DFT results

monoclinic HfO$_2$ ($\bar{1}$11) slab, initially bare and then modified by exchanging O for 2 Cl (5.3 per nm²), recoil ejection of HfCl2 from the surface, Hf at z$_{top}$ − 5.73 Å (z$_{top}$ = highest atom), HfCl$_2$ kicked as one unit along the outward normal with its shared ligands, bonded to the surface via 4 Hf-O and 2 Cl-Hf, A = 1.31 nm², T = 0 K, 19.99 eV recoil, single trajectory, fragment = kicked atoms + ligands that went with them − any that came off / r²SCAN molecular dynamics (remark: may be off, as the trajectory didn't conserve energy well) / magnetic moment within the departing fragment's atomic spheres (at 131.86 fs): 0.00 μB / magnetic moment within the departing fragment's atomic spheres (at 165.13 fs): 0.00 μB / magnetic moment within the departing fragment's atomic spheres (at 204.48 fs): 0.00 μB / magnetic moment within the departing fragment's atomic spheres (at 243.48 fs): 0.00 μB / magnetic moment within the departing fragment's atomic spheres (at 282.48 fs): 0.00 μB / magnetic moment within the departing fragment's atomic spheres (at 321.48 fs): 0.00 μB